At the r2SCAN level, the (100) surface of TaRh2 (Cmmm) (7.8 Å film) shows a mean distance to the nearest neighbour of 2.615 Å, a distance between the film's outermost nuclei of 5.854 Å and a shortest distance between two atoms of 2.572 Å.
At the PBEsol level, a film, in (100) orientation, of ScRhPtIn (about 11 Å thick, with Ga for the outermost In) shows a mean distance to the nearest neighbour of 2.643 Å, a height between the outermost atoms of 8.632 Å and a distance from a replaced site to the nearest atom of the rest of the film of 2.597 Å.
At the PBEsol level, ordered Ba0.5Ca0.5ZnGe(11-20) surface (No. 164) (8.7 Å film) shows a mean distance to the nearest neighbour of 2.692 Å, a distance between the film's outermost nuclei of 6.801 Å and a shortest distance between two atoms of 2.425 Å.
At the r2SCAN level, Ce2Ru2Al(110) surface (No. 64) (10.1 Å film) shows a mean distance to the nearest neighbour of 2.276 Å, a distance between the film's outermost nuclei of 9.051 Å and a shortest distance between two atoms of 2.174 Å.
At the PBEsol level, a film, in (101) orientation, of ZrRh5Al4 (about 9 Å thick (on the ordered crystal's own axes), with In for the outermost Al) shows a mean distance to the nearest neighbour of 2.529 Å, a height between the outermost atoms of 8.854 Å and a distance from a replaced site to the nearest atom of the rest of the film of 2.686 Å.
According to HSE06+D3, an atomically thin sheet of MgWO4 (No. 15) (1 layer) has a mean distance to the nearest neighbour of 1.847 Å, a height between the outermost atoms of 4.391 Å, a lattice constant a of 4.826 Å and a lattice constant b of 4.886 Å.
According to r2SCAN, Nb3WMo8(001) surface (No. 71) (14.2 Å film) has a mean distance to the nearest neighbour of 2.655 Å, a distance between the film's outermost nuclei of 12.77 Å and a shortest distance between two atoms of 2.430 Å.
At the r2SCAN level, Au3Ag4Sn2(100) surface (No. 12) (8.9 Å film) shows a mean distance to the nearest neighbour of 2.817 Å, a distance between the film's outermost nuclei of 7.999 Å and a shortest distance between two atoms of 2.802 Å.
At the r2SCAN level, Ti3Te4(110) surface (No. 12) (3.6 Å film) shows a mean distance to the nearest neighbour of 2.675 Å, a distance between the film's outermost nuclei of 2.778 Å and a shortest distance between two atoms of 2.651 Å.
At the r2SCAN level, NbMo4(010) surface (No. 69) (9.0 Å film) shows a mean distance to the nearest neighbour of 2.683 Å, a distance between the film's outermost nuclei of 6.859 Å and a shortest distance between two atoms of 2.652 Å.
At the r2SCAN level, Ag7Al(100) surface (No. 139) (8.1 Å film) shows a mean distance to the nearest neighbour of 2.783 Å, a distance between the film's outermost nuclei of 6.279 Å and a shortest distance between two atoms of 2.659 Å.
At the r2SCAN+rVV10 level, an atomically thin sheet of Sn2HfSiO6 (No. 146) (4 layers) shows a mean distance to the nearest neighbour of 1.896 Å, a height between the outermost atoms of 24.81 Å and a mean spacing of the layers of 6.826 Å.
At the PBEsol level, Ag5F3Br2(100) surface (No. 12) (20.6 Å film) shows a mean distance to the nearest neighbour of 2.441 Å, a distance between the film's outermost nuclei of 19.00 Å and a shortest distance between two atoms of 2.259 Å.
According to HSE06, the (110) surface of CaC4O4 (I41/amd) (7.3 Å film) has a mean distance to the nearest neighbour of 1.355 Å, a distance between the film's outermost nuclei of 6.677 Å and a shortest distance between two atoms of 1.201 Å.
At the r2SCAN level, CrRh2(010) surface (No. 63) (20.5 Å film) shows a mean distance to the nearest neighbour of 2.597 Å, a distance between the film's outermost nuclei of 19.12 Å and a shortest distance between two atoms of 2.561 Å.
According to r2SCAN, Sc2PdCu(110) surface (No. 123) (6.9 Å film) has a mean distance to the nearest neighbour of 2.737 Å, a distance between the film's outermost nuclei of 4.617 Å and a shortest distance between two atoms of 2.634 Å.